Simulation summary

r²SCAN gives As₂BaTh (P6₃/mmc) a B_0 of 60 GPa. HSE06 predicts that Pd3As (P42/n) has an average volume per atom of 15.2 Å³ per atom. r²SCAN gives AlZrTe2 (P-3m1) a magnetic moment of 0.00 Bohr magnetons per atom. r2SCAN+rVV10 predicts that ClLa₃O₂RuSbSi (P4/nmm) has an average volume per atom of 20.9 Å³ per atom. r²SCAN predicts that RbKHf6Ti9C12O6 (P312) has a ΔH_f of -1.64 eV atom⁻¹. HSE06 gives Ag₂CdGeSe₄ (I4̄) a calculated direct gap E_g^dir of 1.16 eV. HSE06 predicts that P₂Zn (Pna2₁) has an assured HSE06 hole DOS effective mass of 0.90 m_e. r²SCAN predicts that O₁₂W₃Y₂ (R3̄c) has a ΔH_f of -2.85 eV atom⁻¹. When O12W3Y2 (Pbcn) is measured, the formation enthalpy is -4740 kJ/mol. the study of doping limits (r2SCAN, against HSE06's band edges) gives orthorhombic SrPbO3 (Pnma) a p-type pinning level E_pin − E_VBM of 1.07 eV and an n-type doping limit below the conduction band minimum of -1.25 eV. r²SCAN predicts that Ba₃In₄O₁₀Sr (P4₂/mmc) has a B_0 of 108 GPa. r²SCAN predicts that AsRh₂Y (101) (Pnma) has an adsorption energy of intact CH₄ (r²SCAN) of -0.26 eV. r²SCAN gives the (110) surface of La3Tl (Pm-3m) an adsorption energy of intact CH₄ (r²SCAN) of -0.20 eV. DD-RSH-CAM with spin-orbit coupling predicts that AlTe (C2/m) has a calculated lowest direct band-to-band transition energy minus band gap in DD-RSH-CAM of 0.49 eV. r2SCAN+U predicts that TlCa5Co2(SeO3)8 (P2/c) has an average volume per atom of 16.4 Å³ per atom. r²SCAN gives double perovskite Ba₂InO₆Sb (311) (remark: may be polar) a surface energy per unit area of 1.35 J/m2. r2SCANh predicts that Mg7Be8InS16 (P1) has a ΔH_f of -1.32 eV atom⁻¹. r²SCAN predicts that Cu7Hf16N16Se12 (R3m) has a ΔH_f of -1.47 eV atom⁻¹. r²SCAN predicts that Ni₃Pd₉Ti₄ (P6̄m2) has a G of 89 GPa and a Young's modulus (Y) of 233 GPa. G0W0 with spin-orbit coupling gives β-Bi₂O₃ a calculated band gap of 2.61 eV. When it is measured, the band gap is 2.58 eV (β, indirect). r²SCAN predicts that Br₅Cd₂Li₅Mg₂Te₅Zn (110) (Pmn2₁) has a surface energy per unit area of 0.27 J/m2. r²SCAN predicts that C₃Mo₂W₂ (101̄1) (P6₃/mmc) has a surface energy per unit area of 3.34 J/m2. HSE06 gives CuF₄₈Sn₇Ti₈ (P4/mmm) a calculated band gap of 1.30 eV. RPBE predicts that AuBNPtTi₂ (0001) (P3̄m1) has an adsorption energy of atomic fluorine at the GGA-RPBE level of 1.10 eV. r²SCAN predicts that the (110) surface of BaPdAs (P213) (slab: large) has a DFT-r2SCAN adsorption energy of atomic hydrogen of -0.39 eV, a ΔE_CO* (r2SCAN) of -1.49 eV and a r2SCAN adsorption energy of H relative to that of CO of 1.10 eV.